{"formula": "Ga(CH3)3 adsorbed on the clean GaN(10-10) surface", "case": "coverage 1.01 per nm², intact", "xc": "r2SCAN+rVV10", "remark": "at best metastable, as a reacted form is lower in r2SCAN+rVV10", "min. d(Ga–N), adsorbate Ga to surface N [Å]": 2.09, "largest Δr(Ga–C) upon adsorption [Å]": 0.067}